| Compound | Symmetry | Functional | Birefringence δ | Refraction index |
|---|---|---|---|---|
| WLa6O12 | #148 | r²SCANh, of the electrons alone, at long wavelengths | 0.053 | 2.040 |
| Ba3BP3O12 | #73 | PBE0, of the electrons alone, at long wavelengths | 0.031 | 1.611 |